Crystal, System, Theory, Remark, ¹¹⁵In nuclear quadrupole coupling constant (C_Q) [MHz]
low-density a-InGaZnO4 model with ρ = 5.53 g·cm⁻³, "In atom (bonded to 6 O; 3.18 Å from the defect) at an O vacancy holding two H (charge 0; as two H on metals; the missing O was bonded to 2 In and 1 Zn; nearest metals In at 2.0 Å, Zn at 2.1 Å, In at 2.1 Å, Zn at 3.6 Å and Zn at 3.6 Å)", LAK on r²SCAN geometries, "such values missed their lab check, which had only other elements; a learned potential made the glass", -158